Simulation summary

Crystal	Symmetry	Case	Theory	V/N [Å³ per atom]
Bi₂Ca₃O₁₂Si₃	Ia3̄d, cubic	-	DFT (r2SCAN)	13
AlPt₄Tm	I4/mmm, tetragonal	-	DFT (r2SCAN)	16
Ba₂Ge₃Pd	P6/mmm, hexagonal	-	DFT (r2SCAN)	27
B₄LiMn	P6/mmm, hexagonal	-	DFT (PBE)	8
AlI5	P63/mcm	-	rev-vdW-DF2	42
ClNbO₄	Pnc2, orthorhombic	-	r2SCAN+rVV10	15
MoTcZn	P4/nmm, tetragonal	spin polarisation off	DFT (r2SCAN)	15
BrCuN	P3̄m1, trigonal	-	r2SCAN+D4	21